DFT results

the study of doping limits (r²SCAN, against HSE06's band edges) run on KCuZrSe3 (Cmcm) finished: lowest Fermi level attainable by p-type doping, referenced to the VBM = -0.65 eV, n-type doping limit below the CBM = -0.10 eV
the study of doping limits (r²SCAN+rVV10, against HSE06's band edges) run on CdRh2S4 (Fd-3m) finished: lowest Fermi level attainable by p-type doping, referenced to the VBM = -0.09 eV, n-type doping limit below the CBM = 0.00 eV
the study of doping limits (r²SCAN+rVV10, against HSE06's band edges) run on thallium gallium ditelluride (I4/mcm) finished: lowest Fermi level attainable by p-type doping, referenced to the VBM = -0.48 eV, n-type doping limit below the CBM = -0.15 eV
the study of doping limits (r²SCAN+rVV10, against HSE06's band edges) run on GaS (R-3m) finished: lowest Fermi level attainable by p-type doping, referenced to the VBM = -0.46 eV, n-type doping limit below the CBM = -0.01 eV, max(n-type doping limit below CBM, p-type doping limit above VBM) = -0.01 eV